Computed values

1. amorphous InGaZnO4 with a low mass density of 5.53 g cm⁻³, H atom (neighbours Zn at 1.80 Å (which has 3 O), In at 1.87 Å (4 O); nearest O at 2.79 and 2.91 Å) at an O vacancy holding one H (charge 0; as H on metal; the missing O was bonded to 2 In and 1 Zn; nearest metals Zn at 1.9 Å, In at 2.2 Å, In at 2.2 Å, In at 3.2 Å and Zn at 3.2 Å): HSE06 on r2SCAN geometries (remark: a learned potential made the glass; it may ionize in a larger cell; this form is never the stable one in HSE06) net s spin on the atom (in its PAW sphere) 0.009 electrons